{"compound": "Zr2TaRh", "space_group": "P4/mmm", "method": "r²SCAN", "electronic density of states near the Fermi level (within about 0.2 eV) [states/eV per atom]": 0.788, "average vF [10⁵ m/s]": 4.087, "unscreened plasma energy averaged over polarisation directions [eV]": 4.690, "bare in-plane plasma frequency ωp,ab [eV]": 5.254, "unscreened plasma frequency along c [eV]": 3.281, "(ρλ)_avg over directions [10⁻¹⁶ Ω m²]": 11.18}
{"compound": "Al2IrRhBa", "space_group": "No. 119", "system": "using the BaRhIrSn2 cell parameters", "method": "PBEsol", "electrical resistivity at 300 K [micro-ohm cm]": 48}